Relaxed structures from a DFT study of the etch step (*C)3CF + F(g) → (*C)2CF2 + *C• (F• breaking the C-C back bond) on diamond(111), with one F on each top C atom

They can include metastable forms and reference structures, such as a clean host or a free molecule. Learned potentials proposed many of the starting structures, and made any amorphous part.

A slab (C96F16H16), relaxed in r2SCAN+rVV10 with the first 48 atoms held:
128
Lattice="10.0616 0 0 -5.0308 8.7136 0 0 0 20" pbc="T T F"
H 1.258 0.726 6
H 3.773 0.726 6
H 6.288 0.726 6
H 8.804 0.726 6
H 0 2.905 6
H 2.515 2.905 6
H 5.031 2.905 6
H 7.546 2.905 6
H -1.258 5.083 6
H 1.258 5.083 6
H 3.773 5.083 6
H 6.288 5.083 6
H -2.515 7.261 6
H 0 7.261 6
H 2.515 7.261 6
H 5.031 7.261 6
C 1.258 0.726 7.101
C 3.773 0.726 7.101
C 6.288 0.726 7.101
C 8.804 0.726 7.101
C 0 2.905 7.101
C 2.515 2.905 7.101
C 5.031 2.905 7.101
C 7.546 2.905 7.101
C -1.258 5.083 7.101
C 1.258 5.083 7.101
C 3.773 5.083 7.101
C 6.288 5.083 7.101
C -2.515 7.261 7.101
C 0 7.261 7.101
C 2.515 7.261 7.101
C 5.031 7.261 7.101
C 0 0 7.614
C 2.515 0 7.614
C 5.031 0 7.614
C 7.546 0 7.614
C -1.258 2.178 7.614
C 1.258 2.178 7.614
C 3.773 2.178 7.614
C 6.288 2.178 7.614
C -2.515 4.357 7.614
C 0 4.357 7.614
C 2.515 4.357 7.614
C 5.031 4.357 7.614
C -3.773 6.535 7.614
C -1.258 6.535 7.614
C 1.258 6.535 7.614
C 3.773 6.535 7.614
C 0 0 9.154
C 2.515 0 9.154
C 5.031 0 9.154
C 7.546 0 9.154
C -1.258 2.178 9.154
C 1.258 2.178 9.154
C 3.773 2.178 9.154
C 6.288 2.178 9.154
C -2.515 4.357 9.154
C 0 4.357 9.154
C 2.515 4.357 9.154
C 5.031 4.357 9.154
C -3.773 6.535 9.154
C -1.258 6.535 9.154
C 1.258 6.535 9.154
C 3.773 6.535 9.154
C 0 1.452 9.668
C 2.515 1.452 9.668
C 5.031 1.452 9.668
C 7.546 1.452 9.668
C -1.258 3.631 9.668
C 1.258 3.631 9.668
C 3.773 3.631 9.668
C 6.288 3.631 9.668
C -2.515 5.809 9.668
C 0 5.809 9.668
C 2.515 5.809 9.668
C 5.031 5.809 9.668
C -3.773 7.988 9.668
C -1.258 7.988 9.668
C 1.258 7.987 9.668
C 3.773 7.987 9.668
C 0 1.452 11.214
C 2.515 1.452 11.214
C 5.031 1.452 11.213
C 7.546 1.452 11.213
C -1.258 3.631 11.214
C 1.258 3.631 11.213
C 3.773 3.631 11.213
C 6.288 3.631 11.214
C -2.515 5.809 11.214
C 0 5.809 11.213
C 2.515 5.809 11.214
C 5.031 5.809 11.213
C -3.773 7.987 11.214
C -1.258 7.988 11.214
C 1.258 7.988 11.214
C 3.773 7.988 11.214
C 1.257 0.726 11.717
C 3.773 0.726 11.717
C 6.289 0.726 11.716
C 8.804 0.726 11.716
C 0 2.905 11.717
C 2.516 2.905 11.717
C 5.031 2.905 11.717
C 7.546 2.905 11.717
C -1.258 5.083 11.717
C 1.258 5.083 11.716
C 3.773 5.083 11.716
C 6.288 5.083 11.717
C -2.516 7.261 11.717
C 0 7.261 11.716
C 2.515 7.261 11.717
C 5.031 7.262 11.716
F 1.258 0.726 13.078
F 3.773 0.726 13.078
F 6.289 0.726 13.078
F 8.803 0.726 13.077
F 0 2.904 13.078
F 2.516 2.904 13.078
F 5.031 2.905 13.078
F 7.546 2.905 13.078
F -1.258 5.083 13.078
F 1.258 5.083 13.077
F 3.773 5.083 13.078
F 6.288 5.083 13.078
F -2.516 7.261 13.078
F 0 7.261 13.078
F 2.515 7.261 13.078
F 5.031 7.262 13.078

A slab (C96F16H16), relaxed in r2SCAN+rVV10 with the first 48 atoms held:
128
Lattice="10.0616 0 0 -5.0308 8.7136 0 0 0 22.5" pbc="T T F"
H 1.258 0.726 6
H 3.773 0.726 6
H 6.288 0.726 6
H 8.804 0.726 6
H 0 2.905 6
H 2.515 2.905 6
H 5.031 2.905 6
H 7.546 2.905 6
H -1.258 5.083 6
H 1.258 5.083 6
H 3.773 5.083 6
H 6.288 5.083 6
H -2.515 7.261 6
H 0 7.261 6
H 2.515 7.261 6
H 5.031 7.261 6
C 1.258 0.726 7.101
C 3.773 0.726 7.101
C 6.288 0.726 7.101
C 8.804 0.726 7.101
C 0 2.905 7.101
C 2.515 2.905 7.101
C 5.031 2.905 7.101
C 7.546 2.905 7.101
C -1.258 5.083 7.101
C 1.258 5.083 7.101
C 3.773 5.083 7.101
C 6.288 5.083 7.101
C -2.515 7.261 7.101
C 0 7.261 7.101
C 2.515 7.261 7.101
C 5.031 7.261 7.101
C 0 0 7.615
C 2.515 0 7.615
C 5.031 0 7.615
C 7.546 0 7.615
C -1.258 2.178 7.615
C 1.258 2.178 7.615
C 3.773 2.178 7.615
C 6.288 2.178 7.615
C -2.515 4.357 7.615
C 0 4.357 7.615
C 2.515 4.357 7.615
C 5.031 4.357 7.615
C -3.773 6.535 7.615
C -1.258 6.535 7.615
C 1.258 6.535 7.615
C 3.773 6.535 7.615
C 0 0 9.154
C 2.515 0 9.154
C 5.031 0 9.154
C 7.546 0 9.154
C -1.258 2.178 9.154
C 1.258 2.178 9.154
C 3.773 2.178 9.154
C 6.288 2.178 9.154
C -2.515 4.357 9.154
C 0 4.357 9.154
C 2.515 4.357 9.154
C 5.031 4.357 9.154
C -3.773 6.535 9.154
C -1.258 6.535 9.154
C 1.258 6.535 9.154
C 3.773 6.535 9.154
C 0 1.452 9.668
C 2.515 1.453 9.668
C 5.031 1.452 9.668
C 7.546 1.452 9.668
C -1.258 3.631 9.668
C 1.258 3.631 9.668
C 3.773 3.631 9.668
C 6.288 3.631 9.668
C -2.515 5.809 9.668
C 0 5.809 9.668
C 2.515 5.809 9.668
C 5.031 5.809 9.668
C -3.773 7.988 9.668
C -1.258 7.988 9.668
C 1.258 7.987 9.668
C 3.773 7.987 9.668
C 0 1.452 11.214
C 2.515 1.452 11.214
C 5.031 1.452 11.214
C 7.546 1.452 11.213
C -1.258 3.631 11.214
C 1.257 3.631 11.213
C 3.773 3.631 11.214
C 6.288 3.631 11.214
C -2.516 5.809 11.214
C 0 5.809 11.213
C 2.515 5.809 11.214
C 5.031 5.809 11.213
C -3.773 7.987 11.214
C -1.258 7.988 11.214
C 1.258 7.988 11.214
C 3.773 7.987 11.214
C 1.257 0.726 11.717
C 3.773 0.726 11.717
C 6.289 0.726 11.716
C 8.804 0.726 11.717
C 0 2.905 11.717
C 2.515 2.905 11.717
C 5.031 2.905 11.717
C 7.546 2.905 11.717
C -1.258 5.083 11.717
C 1.258 5.083 11.716
C 3.773 5.083 11.716
C 6.288 5.083 11.717
C -2.516 7.261 11.717
C 0 7.261 11.717
C 2.515 7.261 11.717
C 5.031 7.262 11.716
F 1.257 0.726 13.078
F 3.773 0.726 13.078
F 6.289 0.726 13.078
F 8.803 0.726 13.078
F 0 2.904 13.078
F 2.516 2.904 13.078
F 5.031 2.905 13.078
F 7.546 2.905 13.078
F -1.258 5.083 13.078
F 1.258 5.083 13.077
F 3.773 5.083 13.078
F 6.288 5.083 13.078
F -2.516 7.261 13.078
F 0 7.261 13.078
F 2.515 7.261 13.078
F 5.031 7.262 13.078

A slab (C96F17H16, net moment 1 μB), relaxed in r2SCAN+rVV10 with the first 48 atoms held:
129
Lattice="10.0616 0 0 -5.0308 8.7136 0 0 0 22.5" pbc="T T F"
H 1.258 0.726 6
H 3.773 0.726 6
H 6.288 0.726 6
H 8.804 0.726 6
H 0 2.905 6
H 2.515 2.905 6
H 5.031 2.905 6
H 7.546 2.905 6
H -1.258 5.083 6
H 1.258 5.083 6
H 3.773 5.083 6
H 6.288 5.083 6
H -2.515 7.261 6
H 0 7.261 6
H 2.515 7.261 6
H 5.031 7.261 6
C 1.258 0.726 7.101
C 3.773 0.726 7.101
C 6.288 0.726 7.101
C 8.804 0.726 7.101
C 0 2.905 7.101
C 2.515 2.905 7.101
C 5.031 2.905 7.101
C 7.546 2.905 7.101
C -1.258 5.083 7.101
C 1.258 5.083 7.101
C 3.773 5.083 7.101
C 6.288 5.083 7.101
C -2.515 7.261 7.101
C 0 7.261 7.101
C 2.515 7.261 7.101
C 5.031 7.261 7.101
C 0 0 7.615
C 2.515 0 7.615
C 5.031 0 7.615
C 7.546 0 7.615
C -1.258 2.178 7.615
C 1.258 2.178 7.615
C 3.773 2.178 7.615
C 6.288 2.178 7.615
C -2.515 4.357 7.615
C 0 4.357 7.615
C 2.515 4.357 7.615
C 5.031 4.357 7.615
C -3.773 6.535 7.615
C -1.258 6.535 7.615
C 1.258 6.535 7.615
C 3.773 6.535 7.615
C 0 0 9.155
C 2.515 0 9.155
C 5.031 0 9.154
C 7.546 0 9.155
C -1.258 2.178 9.154
C 1.258 2.178 9.154
C 3.773 2.179 9.154
C 6.288 2.178 9.154
C -2.516 4.357 9.155
C 0 4.357 9.155
C 2.515 4.357 9.154
C 5.031 4.357 9.155
C -3.773 6.535 9.154
C -1.258 6.535 9.155
C 1.258 6.535 9.155
C 3.773 6.535 9.155
C 0 1.452 9.668
C 2.515 1.453 9.668
C 5.031 1.452 9.668
C 7.546 1.452 9.668
C -1.258 3.631 9.668
C 1.258 3.631 9.668
C 3.773 3.631 9.668
C 6.288 3.631 9.668
C -2.515 5.809 9.668
C 0 5.809 9.668
C 2.515 5.809 9.668
C 5.031 5.809 9.668
C -3.773 7.988 9.668
C -1.258 7.988 9.668
C 1.258 7.987 9.668
C 3.773 7.987 9.668
C 0 1.452 11.214
C 2.515 1.452 11.214
C 5.031 1.452 11.214
C 7.546 1.452 11.214
C -1.258 3.631 11.214
C 1.257 3.631 11.214
C 3.773 3.631 11.214
C 6.288 3.631 11.214
C -2.515 5.809 11.214
C 0 5.809 11.214
C 2.515 5.809 11.214
C 5.031 5.809 11.214
C -3.773 7.987 11.214
C -1.258 7.988 11.214
C 1.258 7.988 11.214
C 3.773 7.988 11.214
C 1.257 0.726 11.717
C 3.773 0.726 11.717
C 6.289 0.726 11.717
C 8.803 0.726 11.717
C 0 2.905 11.716
C 2.516 2.904 11.716
C 5.031 2.905 11.717
C 7.546 2.905 11.717
C -1.258 5.083 11.718
C 1.258 5.083 11.715
C 3.773 5.083 11.717
C 6.288 5.083 11.717
C -2.516 7.261 11.717
C 0 7.262 11.717
C 2.515 7.261 11.717
C 5.031 7.262 11.717
F 1.257 0.727 13.078
F 3.773 0.726 13.078
F 6.289 0.726 13.078
F 8.803 0.726 13.078
F -0.002 2.903 13.078
F 2.516 2.904 13.078
F 5.031 2.905 13.078
F 7.547 2.905 13.078
F -1.257 5.083 13.079
F 1.258 5.084 13.078
F 3.772 5.082 13.078
F 6.288 5.083 13.078
F -2.516 7.261 13.078
F 0 7.261 13.078
F 2.515 7.261 13.078
F 5.031 7.262 13.078
F 1.22 3.648 15.346

A slab (C96F17H16, net moment 1 μB), relaxed in r2SCAN+rVV10 with the first 48 atoms held:
129
Lattice="10.0616 0 0 -5.0308 8.7136 0 0 0 22.5" pbc="T T F"
H 1.258 0.726 6
H 3.773 0.726 6
H 6.288 0.726 6
H 8.804 0.726 6
H 0 2.905 6
H 2.515 2.905 6
H 5.031 2.905 6
H 7.546 2.905 6
H -1.258 5.083 6
H 1.258 5.083 6
H 3.773 5.083 6
H 6.288 5.083 6
H -2.515 7.261 6
H 0 7.261 6
H 2.515 7.261 6
H 5.031 7.261 6
C 1.258 0.726 7.101
C 3.773 0.726 7.101
C 6.288 0.726 7.101
C 8.804 0.726 7.101
C 0 2.905 7.101
C 2.515 2.905 7.101
C 5.031 2.905 7.101
C 7.546 2.905 7.101
C -1.258 5.083 7.101
C 1.258 5.083 7.101
C 3.773 5.083 7.101
C 6.288 5.083 7.101
C -2.515 7.261 7.101
C 0 7.261 7.101
C 2.515 7.261 7.101
C 5.031 7.261 7.101
C 0 0 7.615
C 2.515 0 7.615
C 5.031 0 7.615
C 7.546 0 7.615
C -1.258 2.178 7.615
C 1.258 2.178 7.615
C 3.773 2.178 7.615
C 6.288 2.178 7.615
C -2.515 4.357 7.615
C 0 4.357 7.615
C 2.515 4.357 7.615
C 5.031 4.357 7.615
C -3.773 6.535 7.615
C -1.258 6.535 7.615
C 1.258 6.535 7.615
C 3.773 6.535 7.615
C 0 0 9.155
C 2.515 0 9.154
C 5.031 0 9.154
C 7.546 0 9.155
C -1.258 2.178 9.154
C 1.258 2.178 9.154
C 3.773 2.178 9.154
C 6.288 2.178 9.154
C -2.515 4.357 9.155
C 0 4.357 9.155
C 2.515 4.357 9.155
C 5.031 4.357 9.155
C -3.773 6.535 9.154
C -1.258 6.535 9.154
C 1.258 6.535 9.154
C 3.773 6.535 9.155
C 0 1.452 9.668
C 2.515 1.452 9.668
C 5.031 1.452 9.668
C 7.546 1.452 9.668
C -1.258 3.631 9.668
C 1.258 3.631 9.668
C 3.773 3.631 9.668
C 6.288 3.631 9.668
C -2.515 5.809 9.668
C 0 5.809 9.668
C 2.516 5.809 9.668
C 5.031 5.809 9.668
C -3.773 7.987 9.668
C -1.258 7.987 9.668
C 1.258 7.987 9.668
C 3.773 7.987 9.668
C 0 1.452 11.214
C 2.515 1.452 11.214
C 5.031 1.452 11.214
C 7.546 1.452 11.214
C -1.258 3.631 11.214
C 1.258 3.631 11.214
C 3.773 3.631 11.214
C 6.288 3.631 11.214
C -2.516 5.809 11.214
C 0 5.809 11.214
C 2.516 5.809 11.214
C 5.031 5.809 11.214
C -3.773 7.987 11.214
C -1.258 7.988 11.214
C 1.258 7.987 11.214
C 3.773 7.987 11.214
C 1.257 0.726 11.717
C 3.773 0.726 11.717
C 6.289 0.726 11.717
C 8.804 0.726 11.717
C 0 2.905 11.717
C 2.516 2.905 11.717
C 5.031 2.905 11.717
C 7.546 2.905 11.717
C -1.258 5.083 11.716
C 1.258 5.083 11.716
C 3.773 5.083 11.717
C 6.288 5.083 11.717
C -2.515 7.261 11.717
C 0 7.262 11.715
C 2.515 7.261 11.717
C 5.031 7.261 11.717
F 1.257 0.726 13.078
F 3.773 0.726 13.078
F 6.289 0.727 13.078
F 8.803 0.726 13.078
F 0 2.905 13.078
F 2.515 2.904 13.078
F 5.031 2.904 13.078
F 7.547 2.905 13.078
F -1.259 5.082 13.078
F 1.258 5.082 13.078
F 3.773 5.083 13.078
F 6.288 5.083 13.078
F -2.515 7.261 13.078
F 0.001 7.264 13.078
F 2.514 7.261 13.078
F 5.031 7.261 13.078
F -0.176 5.953 15.332

A slab (C96F17H16, net moment 1 μB), relaxed in r2SCAN+rVV10 with the first 48 atoms held:
129
Lattice="10.0616 0 0 -5.0308 8.7136 0 0 0 22.5" pbc="T T F"
H 1.258 0.726 6
H 3.773 0.726 6
H 6.288 0.726 6
H 8.804 0.726 6
H 0 2.905 6
H 2.515 2.905 6
H 5.031 2.905 6
H 7.546 2.905 6
H -1.258 5.083 6
H 1.258 5.083 6
H 3.773 5.083 6
H 6.288 5.083 6
H -2.515 7.261 6
H 0 7.261 6
H 2.515 7.261 6
H 5.031 7.261 6
C 1.258 0.726 7.101
C 3.773 0.726 7.101
C 6.288 0.726 7.101
C 8.804 0.726 7.101
C 0 2.905 7.101
C 2.515 2.905 7.101
C 5.031 2.905 7.101
C 7.546 2.905 7.101
C -1.258 5.083 7.101
C 1.258 5.083 7.101
C 3.773 5.083 7.101
C 6.288 5.083 7.101
C -2.515 7.261 7.101
C 0 7.261 7.101
C 2.515 7.261 7.101
C 5.031 7.261 7.101
C 0 0 7.615
C 2.515 0 7.615
C 5.031 0 7.615
C 7.546 0 7.615
C -1.258 2.178 7.615
C 1.258 2.178 7.615
C 3.773 2.178 7.615
C 6.288 2.178 7.615
C -2.515 4.357 7.615
C 0 4.357 7.615
C 2.515 4.357 7.615
C 5.031 4.357 7.615
C -3.773 6.535 7.615
C -1.258 6.535 7.615
C 1.258 6.535 7.615
C 3.773 6.535 7.615
C 0 0 9.155
C 2.515 0 9.154
C 5.031 0 9.154
C 7.546 0 9.154
C -1.258 2.178 9.154
C 1.258 2.178 9.154
C 3.773 2.178 9.154
C 6.288 2.178 9.154
C -2.515 4.357 9.154
C 0 4.357 9.154
C 2.515 4.357 9.154
C 5.031 4.357 9.154
C -3.773 6.535 9.154
C -1.258 6.535 9.154
C 1.258 6.535 9.154
C 3.773 6.535 9.154
C 0 1.452 9.668
C 2.515 1.452 9.668
C 5.031 1.452 9.668
C 7.546 1.452 9.668
C -1.258 3.631 9.668
C 1.258 3.631 9.668
C 3.773 3.631 9.668
C 6.288 3.631 9.668
C -2.515 5.809 9.668
C 0 5.809 9.668
C 2.516 5.809 9.668
C 5.031 5.809 9.668
C -3.773 7.987 9.668
C -1.258 7.987 9.668
C 1.258 7.987 9.668
C 3.773 7.987 9.668
C 0 1.452 11.214
C 2.515 1.452 11.214
C 5.031 1.452 11.214
C 7.546 1.452 11.214
C -1.258 3.631 11.214
C 1.258 3.631 11.213
C 3.773 3.631 11.214
C 6.288 3.631 11.214
C -2.515 5.809 11.214
C 0 5.809 11.214
C 2.515 5.809 11.213
C 5.031 5.809 11.214
C -3.773 7.987 11.214
C -1.258 7.988 11.214
C 1.258 7.987 11.214
C 3.773 7.987 11.214
C 1.258 0.726 11.717
C 3.773 0.726 11.717
C 6.289 0.726 11.717
C 8.804 0.726 11.717
C 0 2.905 11.717
C 2.515 2.904 11.717
C 5.031 2.905 11.717
C 7.546 2.905 11.717
C -1.258 5.083 11.716
C 1.258 5.083 11.715
C 3.773 5.083 11.717
C 6.288 5.083 11.717
C -2.515 7.261 11.717
C 0 7.261 11.716
C 2.515 7.261 11.717
C 5.031 7.261 11.717
F 1.258 0.726 13.078
F 3.773 0.726 13.078
F 6.288 0.726 13.078
F 8.804 0.726 13.078
F 0 2.906 13.078
F 2.515 2.905 13.077
F 5.031 2.905 13.078
F 7.546 2.905 13.078
F -1.259 5.082 13.078
F 1.259 5.082 13.076
F 3.772 5.083 13.078
F 6.288 5.083 13.078
F -2.515 7.261 13.078
F 0 7.263 13.078
F 2.514 7.261 13.078
F 5.031 7.261 13.078
F -0.097 5.843 15.371

A slab (C96F17H16, net moment 1 μB), relaxed in r2SCAN+rVV10 with the first 48 atoms held:
129
Lattice="10.0616 0 0 -5.0308 8.7136 0 0 0 22.5" pbc="T T F"
H 1.258 0.726 6
H 3.773 0.726 6
H 6.288 0.726 6
H 8.804 0.726 6
H 0 2.904 6
H 2.515 2.904 6
H 5.031 2.904 6
H 7.546 2.904 6
H -1.258 5.083 6
H 1.258 5.083 6
H 3.773 5.083 6
H 6.288 5.083 6
H -2.515 7.261 6
H 0 7.261 6
H 2.515 7.261 6
H 5.031 7.261 6
C 1.258 0.726 7.101
C 3.773 0.726 7.101
C 6.288 0.726 7.101
C 8.804 0.726 7.101
C 0 2.904 7.101
C 2.515 2.904 7.101
C 5.031 2.904 7.101
C 7.546 2.904 7.101
C -1.258 5.083 7.101
C 1.258 5.083 7.101
C 3.773 5.083 7.101
C 6.288 5.083 7.101
C -2.515 7.261 7.101
C 0 7.261 7.101
C 2.515 7.261 7.101
C 5.031 7.261 7.101
C 0 0 7.614
C 2.515 0 7.614
C 5.031 0 7.614
C 7.546 0 7.614
C -1.258 2.178 7.614
C 1.258 2.178 7.614
C 3.773 2.178 7.614
C 6.288 2.178 7.614
C -2.515 4.357 7.614
C 0 4.357 7.614
C 2.515 4.357 7.614
C 5.031 4.357 7.614
C -3.773 6.535 7.614
C -1.258 6.535 7.614
C 1.258 6.535 7.614
C 3.773 6.535 7.614
C -1.258 2.182 9.148
C 1.258 2.161 9.122
C 3.773 2.182 9.148
C 6.288 2.184 9.15
C -2.516 8.71 9.133
C 5.031 8.71 9.133
C 5.031 0.005 9.153
C 7.546 0.005 9.153
C -2.513 4.36 9.154
C 0.006 4.359 9.173
C 2.509 4.359 9.173
C 5.028 4.36 9.154
C -1.249 6.533 9.173
C 1.258 6.538 9.186
C 3.764 6.533 9.172
C 6.288 6.533 9.154
C -0.001 1.443 9.64
C 2.516 1.443 9.64
C -3.773 7.986 9.649
C 5.032 1.46 9.662
C 7.545 1.46 9.662
C -1.255 3.638 9.671
C 1.258 3.607 9.658
C 3.77 3.638 9.671
C 6.288 3.637 9.666
C -2.51 5.808 9.674
C 0.025 5.81 9.729
C 2.49 5.81 9.729
C 5.025 5.808 9.674
C -1.265 7.995 9.651
C 1.258 7.997 9.683
C 3.78 7.995 9.651
C 1.258 3.417 11.125
C -0.007 1.43 11.166
C 2.522 1.43 11.166
C 5.028 1.47 11.204
C 7.549 1.47 11.204
C -1.248 3.638 11.215
C 3.763 3.638 11.215
C 6.288 3.641 11.209
C -2.512 5.813 11.222
C 5.028 5.813 11.222
C -3.773 7.986 11.183
C -1.282 8.018 11.171
C 1.258 8.027 11.24
C 3.797 8.018 11.171
C -0.003 5.866 11.347
C 2.518 5.866 11.347
C 1.258 0.716 11.683
C 3.763 0.743 11.685
C 8.814 0.743 11.685
C 6.288 0.76 11.717
C -0.011 2.856 11.682
C 2.526 2.856 11.682
C 5.028 2.919 11.713
C 7.549 2.919 11.713
C 6.288 5.089 11.721
C -2.527 7.27 11.697
C 5.043 7.27 11.697
C -0.066 7.357 11.728
C 2.582 7.357 11.728
C -1.249 5.094 11.762
C 3.765 5.094 11.762
C 1.258 5.514 12.239
F 1.257 4.388 12.932
F 1.258 0.711 13.04
F 3.728 0.786 13.041
F 8.849 0.786 13.041
F -0.066 2.763 13.038
F 2.581 2.763 13.038
F 6.288 0.769 13.079
F 5.042 2.917 13.073
F 7.535 2.917 13.073
F -1.267 5.072 13.127
F 3.782 5.072 13.127
F 6.288 5.081 13.081
F -2.565 7.272 13.055
F 5.08 7.272 13.055
F -0.277 7.544 13.057
F 2.792 7.544 13.057
F 1.258 6.253 13.368

A slab (C96F17H16, net moment 1 μB), relaxed in r2SCAN+rVV10 with the first 48 atoms held:
129
Lattice="10.0616 0 0 -5.0308 8.7136 0 0 0 22.5" pbc="T T F"
H 1.258 0.726 6
H 3.773 0.726 6
H 6.288 0.726 6
H 8.804 0.726 6
H 0 2.905 6
H 2.515 2.905 6
H 5.031 2.905 6
H 7.546 2.905 6
H -1.258 5.083 6
H 1.258 5.083 6
H 3.773 5.083 6
H 6.288 5.083 6
H -2.515 7.261 6
H 0 7.261 6
H 2.515 7.261 6
H 5.031 7.261 6
C 1.258 0.726 7.101
C 3.773 0.726 7.101
C 6.288 0.726 7.101
C 8.804 0.726 7.101
C 0 2.905 7.101
C 2.515 2.905 7.101
C 5.031 2.905 7.101
C 7.546 2.905 7.101
C -1.258 5.083 7.101
C 1.258 5.083 7.101
C 3.773 5.083 7.101
C 6.288 5.083 7.101
C -2.515 7.261 7.101
C 0 7.261 7.101
C 2.515 7.261 7.101
C 5.031 7.261 7.101
C 0 0 7.615
C 2.515 0 7.615
C 5.031 0 7.615
C 7.546 0 7.615
C -1.258 2.178 7.615
C 1.258 2.178 7.615
C 3.773 2.178 7.615
C 6.288 2.178 7.615
C -2.515 4.357 7.615
C 0 4.357 7.615
C 2.515 4.357 7.615
C 5.031 4.357 7.615
C -3.773 6.535 7.615
C -1.258 6.535 7.615
C 1.258 6.535 7.615
C 3.773 6.535 7.615
C 0.003 0.001 9.133
C 5.028 4.355 9.148
C -3.77 6.538 9.133
C 3.788 6.544 9.123
C 2.512 8.712 9.148
C 2.517 0.001 9.154
C 1.255 2.187 9.173
C 3.769 2.179 9.155
C 6.283 2.176 9.15
C 8.799 2.176 9.153
C -0.003 4.355 9.186
C 2.511 4.361 9.174
C 7.542 4.354 9.153
C -1.251 6.529 9.173
C 1.259 6.529 9.174
C -0.002 8.71 9.155
C 5.039 5.813 9.64
C -3.772 7.988 9.649
C 3.781 7.993 9.64
C -0.003 1.442 9.651
C 5.026 1.449 9.666
C 7.539 1.449 9.662
C 2.514 1.457 9.674
C -1.266 3.626 9.683
C 3.765 3.629 9.672
C 6.282 3.626 9.662
C 1.244 3.652 9.729
C -2.525 5.811 9.651
C 0.012 5.787 9.729
C 2.536 5.821 9.658
C -1.254 7.983 9.674
C 1.253 7.981 9.672
C 2.701 5.916 11.125
C -0.015 1.416 11.172
C 5.022 1.447 11.209
C 7.532 1.441 11.204
C 2.51 1.453 11.222
C -1.292 3.611 11.241
C 3.761 3.635 11.216
C 6.271 3.624 11.204
C -2.554 5.814 11.172
C 5.054 5.814 11.166
C -3.772 7.988 11.183
C -1.259 7.983 11.222
C 1.256 7.975 11.216
C 3.789 8.005 11.166
C 1.21 3.6 11.347
C -0.051 5.783 11.347
C 1.256 0.711 11.698
C 3.768 0.723 11.721
C 6.277 0.717 11.713
C 8.795 0.709 11.686
C -0.05 2.799 11.728
C 5.017 2.9 11.713
C 7.517 2.888 11.717
C -1.374 5.092 11.728
C 3.82 5.098 11.682
C 6.269 5.084 11.686
C -2.529 7.267 11.698
C 2.552 7.295 11.682
C 5.04 7.266 11.683
C 2.502 2.906 11.762
C -0.005 7.249 11.762
C 0.884 4.867 12.238
F 1.861 5.431 12.929
F 8.775 0.658 13.041
F 3.929 5.097 13.038
F 6.214 5.092 13.041
F 5.044 7.269 13.041
F 2.605 7.389 13.038
F 1.273 0.678 13.056
F 3.775 0.727 13.082
F 6.272 0.729 13.073
F -0.106 2.524 13.057
F 2.529 2.902 13.127
F 5.025 2.889 13.073
F 7.509 2.883 13.08
F -1.64 5.181 13.057
F -2.549 7.298 13.056
F 0.005 7.274 13.127
F 0.246 4.499 13.369
